Calculated properties

ZnGa2GeN4 (I-42m); DFT-r2SCAN; mass density 6.07 g/cm3; ΔE vs. competing phases 6 meV/atom; atomization energy per atom 4.23 eV/atom
rhombohedral scandium indium telluride (ScInTe2) (R-3m, no. 166); r²SCANh; V/N 30.9 Å³/atom
monoclinic Ba3Ge2Se7 (P21/c, no. 14), K_Ba center; r²SCAN+rVV10, against HSE06's band edges; deepest defect level measured from the nearest band edge 0.50 eV; acceptor level position above Ev 0.50 eV
monoclinic Al8In7O32YZn8 (C2/m, no. 12); r²SCANh; formation energy from the elements -2.36 eV/atom
monoclinic potassium gallium oxide (K2Ga4O7) (P21/c, no. 14); G0W0@r²SCAN; theoretical G₀W₀ quasiparticle band gap 5.38 eV
triclinic scandium titanium oxide (Sc4Ti3O12) (P-1, no. 2), (01-2) surface; DD-RSH-CAM, as a correction to r²SCAN; depth of the valence band maximum below the vacuum level from DD-RSH-CAM 8.38 eV; electron affinity (EA) from the DD-RSH-CAM hybrid functional 2.85 eV
tetragonal intermetallic YPb2 (I4/mmm, no. 139); DFT-r2SCAN; formation energy from the elements -0.30 eV/atom [experimental value: YPb2 (phase not stated): formation enthalpy -111.7 kJ/mol (direct isoperibol calorimetry)]
monoclinic PbSe3Te (P21/c, no. 14); DFT-HSE06; theoretical lowest direct bandgap 1.58 eV; theoretical band-gap energy (incl. SOC) 1.36 eV
tetragonal intermetallic Lu3NiRh2 (P4/mmm, no. 123); DFT-r2SCAN; net spin moment 0.00 μB/atom
SiSe (Pmma); r²SCAN+rVV10; V/N 26.5 Å³/atom
tetragonal intermetallic Sm5Ir3(111) surface (P4/ncc, no. 130); DFT-r2SCAN; surface formation energy 1.14 J/m2
NbSiO4 (Pmmn); DFT-r2SCAN; net spin moment 0.00 μB/atom